| Crystal | System | Method | Remark | Result |
|---|---|---|---|---|
| low-density a-InGaZnO<sub>4</sub> model with ρ = 5.53 g·cm⁻³ | O atom (bonded to 3 In; to 4 In without the defect; 2.40 Å from the defect) at an O vacancy holding one H (charge +1; as H on metal; the missing O was bonded to 3 In and 1 Ga; nearest metals Ga at 1.9 Å, In at 2.2 Å, In at 2.4 Å, In at 2.6 Å and Zn at 3.3 Å) | LAK on r2SCAN geometries | such values missed their lab check; a learned potential made the glass; includes a lasting rearrangement of the glass; the sign means little, as η is near 1 | NQCC C_Q for ¹⁷O 4.32 MHz |
| amorphous SiO2 with 4.1 OH per nm² | reaction O-H* + Ru(EtCp)(NC4H4) → O-Ru(EtCp)* + pyrrole (Ru(EtCp)(NC4H4) = (ethylcyclopentadienyl)(pyrrolyl)ruthenium) at a full inhibitor layer of bis(dimethylamino)dimethylsilane (bound by SiMe2(NMe2)2 + H* → SiC4H12N* + C2H7N; 2.1 per nm²), less one molecule per cell,, 1.45 nm² cell, gas at 10 Pa | transition-state theory on optB88-vdW//r2SCAN+rVV10 | not checked against measurements; one patch of a glass that a learned potential made; the reference layer relaxed to a lower form; the slab has a lower form; with estimated vibrations | E<sub>A</sub> (Arrhenius) for volatile product desorption at 250 °C 1.14 eV; decadic logarithm of the rate constant for release of the gaseous product from the surface in s⁻¹ at 250 °C 6.7 |